First-principles data

compound, space group, case, functional, remark, result
wurtzite Al0.75Sc0.25N with La on 16.7% of the cation sites, -, "stress-free, one quasi-random Al28Sc12La8N48 cell", PBEsol, not checked against measurements, lattice constant a 3.367 Å; lattice constant c 5.181 Å
the reaction Mo(C6H6)2(g) + Si2H6(g) → MoSi2(s) + 2 C6H6(g) + 3 H2(g), -, -, optB88-vdW//rev-vdW-DF2, "this method missed its lab check, putting depositions too far uphill", electronic reaction energy -3.10 eV; reaction free energy with each gas at 1 bar (200 °C) -4.82 eV; reaction free energy with each gas at 1 bar (300 °C) -5.16 eV; reaction free energy with each gas at 1 bar (400 °C) -5.50 eV
SrPtIn, Pnma, "structure optimized with r2SCAN, axes chosen so that c > a > b", PBEsol, -, ballistic conductance per area (across the (111) plane) 0.466 ×10¹⁵ S/m²
interstitial H near the interface of amorphous Al2O3 on amorphous InGaZnO4, -, "4.5 Å into the amorphous InGaZnO4 from interface 1, bonded to 1 O at charge +1, bonded to 1 Ga at charge -1", r2SCAN, "one site in one model; one charge is only metastable; the H stays a proton, with its electrons on the stack's own atoms; its depth differs with its charge; the same calculation in HSE06 missed its lab check", transition level above valence band of amorphous InGaZnO4 (+1/0) 4.45 eV
"TiCl₄-adsorbed hydroxylated bixbyite In₂O₃ (111) surface, 3.4 bridging OH groups/nm²", -, 0.56 intact molecules per nm², r2SCAN+rVV10, a bond of the surface opens, deformation energy of the surface 4.18 eV; deformation energy of the adsorbate 2.60 eV; interaction energy of the deformed adsorbate and surface -9.56 eV; nonlocal dispersion term of the adsorption energy -0.55 eV; zero-point energy change on adsorption 0.03 eV; highest harmonic wavenumber of the adsorbate 917 cm-1
"amorphous Si2N2O with 1.7 NH2, 3.4 OH and 3.4 NH per nm²", -, surface Si atom (bonded to O and 3 N; 2.1 Å below the surface's top heavy atom), r2SCAN+rVV10, "one small patch, and a learned potential made the glass; the surface is metastable, as it has a lower form", bond length Si-O 1.63 Å; shortest bond length Si-N 1.70 Å; longest bond length Si-N 1.77 Å
CO₂ adsorbed on the Co(0001) surface, -, -, detailed balance with unit sticking on r2SCAN+rVV10//rev-vdW-DF2, the same calculation in rev-vdW-DF2 missed its lab check on binding energies, log10 of the desorption rate constant in s⁻¹ (200 °C) 11.7; log10 of the desorption rate constant in s⁻¹ (300 °C) 12.0; log10 of the desorption rate constant in s⁻¹ (400 °C) 12.1
OH-terminated amorphous SiO₂ (4.1 OH nm⁻²), -, "etch step (*O)SiF3 + HCOOH(g) → *OH + SiF3(OCHO)(g) (HCOOH breaking the last Si-O back bond; once the site has reacted with 2 HF), four-coordinate Si site, Si-F = 1.56/1.57/1.57 Å and Si-O = 1.60 Å in the initial state, 1.60 Å bond dissociates, 1.45 nm² periodic cell", HSE06-D3(BJ)//r2SCAN+rVV10 with a CCSD(T) cluster correction, "not checked against measurements; one patch of a glass that a learned potential made; one site of one small amorphous model; the surface is metastable, as it has a lower form", "adsorption energy before reaction (negative if bound) -0.58 eV; reaction energy (from the separated reactants to the separated products) 0.62 eV; reaction energy (from the separated reactants to the adsorbed products, before desorption) 0.25 eV"
Pb-doped monoclinic HfO₂ (P21/c) with Pb on 9.38% of cation sites and charge-compensating vacancies on 4.69% of O sites, -, "zero stress, one Hf₂₉Pb₃O₆₁ special quasirandom structure (SQS)", HSE06 on r2SCAN+rVV10 geometries, not checked against measurements, highest filled level relative to the polar Pca21 phase's (aligned at the anions) 0.10 eV; lowest empty level relative to the polar Pca21 phase's (aligned at the anions) -0.06 eV
the reaction CH3NH* → CH3N* + H* on Si-terminated IrSi(011) (axes b < a < c), -, -, rev-vdW-DF2, not checked against measurements, reaction energy (each species adsorbed separately) 0.90 eV
gaseous FeO(OH)2⁻, -, anion of: dihydroxooxoiron, ωB97M-V//ωB97X-D3(BJ), -, ground-state spin multiplicity 6
w-Al₀.₆₇Sc₀.₃₃N:Gd with Gd at 4.17% of cation sites, -, "unstressed single-domain crystal, disorder represented by a single Al₃₀Sc₁₆Gd₂N₄₈ quasirandom cell", LDA, the same calculation in r2SCAN+rVV10 missed its lab check, "piezoelectric constant d33 37.0 pm/V; piezoelectric constant d31 -13.2 pm/V; piezoelectric constant d15 -2.7 pm/V; piezoelectric constant d33,f of a clamped film (along c) 16.44 pm/V"